Simulation summary

Formula	Space group	Case	Method	Remark	Isotropic part of the ⁵¹V A tensor [MHz]	⁵¹V anisotropic hyperfine coupling constant b (A<sub>∥</sub> = A<sub>iso</sub> + 2b) [MHz]
3C-carborundum	F-43m	vanadium on the Si site, 3C polytype, charge 0, spin 1/2, about D2d symmetry, nucleus: V with 4 C at 1.96 Å, part of the defect and with the most spin	HSE06 hybrid DFT	transition-metal guests' couplings missed their lab check; the orbital term is left out, and may be large	-61.2	-94.2
elemental silicon-I	-	complex of substitutional Au and the vanadium interstitial, charge +2, spin 1, about C2v symmetry, nucleus: V with 9 Si at 2.45 to 2.77 Å and 1 Au at 2.75 Å, part of the defect and with the most spin	DD-PBE0 on HSE06 geometries	transition-metal guests' couplings missed their lab check; the orbital term is left out, and may be large	-69.9	15.1
monoclinic zirconium(IV) oxide	P2<sub>1</sub>/c	vanadium on the Zr site, charge +2, spin 1/2, about C1 symmetry, nucleus: V with 6 O at 1.71 to 2.35 Å, part of the defect, 2.86 Å from the atom with the most spin	r²SCAN on HSE06 geometries	transition-metal guests' couplings missed their lab check; a lower, rearranged state exists	-3.43	1.02